- Cd4MgSTe4 (#119): DFT (PBEsol) elastic stiffness c13 37.67 GPa, elastic stiffness c33 52.45 GPa, elastic stiffness c44 18.81 GPa, Hill-averaged Poisson ratio 0.356, vL (polycrystal) 3.424 km s⁻¹, aggregate shear-wave velocity VS 1.617 km s⁻¹
- RbKNaCuF6 (F-43m): DFT-LDA average volume per atom 13 Å³/atom
- CuLi4Br5 (#160), under uniaxial strain of +1% in the [11-20] direction: HSE06 hybrid DFT computed min. direct gap 3.346 eV, E_strained − E_unstrained -0.103 meV atom⁻¹, uniaxial stress (tension positive) 0.298 GPa
- NiCu2O2 (#15), parallel spin alignment: HSE06 hybrid DFT max. atomic spin moment ms 1.643 Bohr magnetons
- HfTe5 (hafnium pentatelluride) (#63), uniaxial strain ∥ [100]: -4.5%, transverse dimensions constant: r2SCAN+D3(BJ) (remark: doubtful) longest center-to-vertex distance in the Hf coordination polyhedron 2.948 Å
- Al4Pd5Mg (#123), biaxially strained by -1% in the (100) plane: OFR2 average volume per atom 14 Å³/atom
- NbBAsO (P4/nmm): DFT (PBEsol) average volume per atom 12 Å³/atom
- SnRh2Ba (#166): OFR2 near-Fermi-level density of states (DOS, window half-width ≈ 0.2 eV) 0.730 states/eV per atom, average electron speed at the Fermi level 4.190 10⁵ m/s
- Ga2Se2Te (#109), biaxially strained by +0.75% in the (001) plane: HSE06 hybrid DFT relative change in the (001) interplanar spacing -0.410 %
- Al6Co5 (#71): PET-OMat-S (machine-learned potential) average volume per atom 12 Å³/atom
- Sc2Y6CN (#123): DFT-LDA (remark: doubtful: it includes the strain energy of another functional's geometry) enthalpy of formation -0.4 eV/atom
- Al2CuCoRu2Ti2 (#115), P-4m2 ordering, 100% unlike pairs: HSE06 hybrid DFT near-Fermi-level density of states (DOS, window half-width ≈ 0.4 eV) 0.294 states/eV per atom
- Cr3Pb2As2O2 (#119), biaxially strained by -2% in the (001) plane: DFT (PBEsol) a-axis lattice constant 3.837 Å, lattice constant c 20.30 Å, D_calc 8.363 g/cm^3, average nearest-neighbor distance 2.306 Å, minimum distance from Pb to its nearest neighbors 2.561 Å, longest center-to-vertex distance in the Pb coordination polyhedron 2.918 Å
- Hf2Ti4NiSb (Pm): DFT (PBEsol) average volume per atom 17 Å³/atom
- MgHfPd2 (Fm-3m): BLYP near-Fermi-level density of states (DOS, window half-width ≈ 0.2 eV) 0.629 states/eV per atom, average electron speed at the Fermi level 5.840 10⁵ m/s, polycrystalline shear modulus in the Voigt-Reuss-Hill approximation 37.75 GPa, polycrystalline Young's modulus (Hill) 102.6 GPa, elastic stiffness c11 160.8 GPa, elastic stiffness c12 100.8 GPa
- hexagonal SrNiO3 (P63/mmc), +0.8% biaxial strain in the (11-20) plane: DD-RSH-CAM computed min. direct gap 4.328 eV